DFT results

Formula & Symmetry & System & Method & Remark & Formation energy [eV] \\
\hline
In$_3$SbSe$_2$ & I4/mmm & neutral Se interstitial (Se$_{i}$), 30-atom cell, from the pure elements & MACE-MPA-0 (machine-learned potential) & - & 0.87 \\
Y5Zr3N8 & R-3m & neutral Y vacancy (site 1 of 3), 32-atom cell, from the pure elements & r2SCAN+SOC & doubtful: it includes the strain energy of another functional's geometry & 4.95 \\
HfPd$_4$In$_3$ & I4/mmm & neutral Pd antisite on the Hf site (Pd$_{Hf}$), 32-atom cell, from the pure elements & GGA-PBEsol & doubtful & 1.08 \\
In$_2$Al$_4$N$_5$As & P3m1 & neutral Al interstitial (Al$_{i}$), 48-atom cell, from the pure elements & r2SCAN+D4 & doubtful & 3.63 \\
WMoCu2Al8 & P312, no. 149 & neutral B_i center, pure-element reservoirs, 36-atom supercell & PET-OMAD-S (machine-learned potential) & - & 0.60 \\
EuAu2Ge2 & I4/mmm & neutral Eu vacancy, 25-atom cell, from the pure elements & r2SCAN meta-GGA & doubtful: it includes the strain energy of another functional's geometry & 3.87 \\
YScIn$_2$N$_4$ & C2/m & neutral Sc antisite on the In site (Sc$_{In}$) (site 2 of 2), 32-atom cell, from the pure elements & GGA-PBEsol & - & -4.15 \\
RbMgIrCl$_6$ & P312 & neutral H in an interstitial position (H$_{i}$), 27-atom cell, from the pure elements & r2SCAN meta-GGA & - & 1.16 \\
Sc5Ga2Si & Fmmm & neutral Sc-on-Ga antisite, 32-atom cell, from the pure elements & HSE06 hybrid DFT & doubtful: it includes the strain energy of another functional's geometry & 3.44 \\
ordered Mg$_{0.5}$Zn$_{0.5}$O & Cmmm & neutral Zn-site vacancy (V$_{Zn}$) (site 2 of 2), 24-atom cell, from the pure elements & DFT-LDA & doubtful: it includes the strain energy of another functional's geometry & 4.54 \\
Y$_8$P$_3$S$_4$ & C2/m & neutral H in an interstitial position (H$_{i}$), 30-atom cell, from the pure elements & DFT-LDA & doubtful: it includes the strain energy of another functional's geometry & -0.68 \\
potassium tantalate & Cmmm & neutral H in an interstitial position (H$_{i}$), 30-atom cell, from the pure elements & r2SCAN+D3(BJ) & - & 1.22 \\
Pb$_5$SnS$_6$ & C2/m & neutral Pb-site vacancy (V$_{Pb}$) (site 3 of 3), 36-atom cell, from the pure elements & MACE-MPA-0 (machine-learned potential) & - & 1.27 \\
RbK2LaI6 & R3 & neutral K vacancy (site 1 of 2), 30-atom cell, from the pure elements & SCAN+rVV10 & doubtful: it includes the strain energy of another functional's geometry & 4.68 \\
Zr2N2Te & P-3m1 & neutral Te vacancy, 30-atom cell, from the pure elements & GGA-PBEsol & - & 2.16 \\
GeSiC & P$\bar{3}$m1 & neutral Si antisite on the Ge site (Si$_{Ge}$), 24-atom cell, from the pure elements & HSE06 hybrid DFT & doubtful: it includes the strain energy of another functional's geometry & -0.42 \\